At the r2SCAN+rVV10 with independent particles and G0W0's gap, at 480 nm level, cadmoindite (cadmium thioindate) (gap: G0W0, wavelength: 480, thickness: 500) shows a refractive index at 480 nm, if that lies below the direct gap of 2.70 and a birefringence at 480 nm, if that lies below the direct gap of 0.000.